Calculated properties

perovskite SrZrO3 with 1 Mg for Zr and 1 W for Zr in 8 formula units, lowest arrangement found, stress-free, space group P-1, pseudocubic axes a ≤ b ≤ c by DFT-LDA (remark: the same calculation in PBEsol on the r2SCAN+rVV10 structure missed its lab check) -> electronic dielectric constant along a 4.69, clamped-ion permittivity along the b axis 4.71, ε^∞_cc 4.68
a (100) superlattice of anatase TiO2 and SiO2, 2 and 1 cation planes in turn, stress-free, space group P1, the ideal anatase cell's axes by PBEsol on r2SCAN+rVV10 geometries (remark: this method missed its lab check) -> electronic dielectric constant along a 5.40, clamped-ion permittivity along the b axis 5.54, ε^∞_cc 5.11
(001)-oriented CaTiO₃/CaZrO₃ perovskite superlattice, 1:1 cation-layer sequence, relaxed to zero stress, P21, apc ≤ bpc by PBEsol on r2SCAN+rVV10 geometries (remark: this method missed its lab check) -> electronic dielectric constant along a 5.16, clamped-ion permittivity along the b axis 5.21, ε^∞_cc 5.29
RP-phase Ba₄Ti₃O₁₀, stress-free, space group Fmm2, the ideal Ruddlesden-Popper cell's axes a ≤ b by DFT-LDA (remark: the same calculation in PBEsol on the r2SCAN+rVV10 structure missed its lab check) -> electronic dielectric constant along a 5.87, clamped-ion permittivity along the b axis 5.87, ε^∞_cc 5.75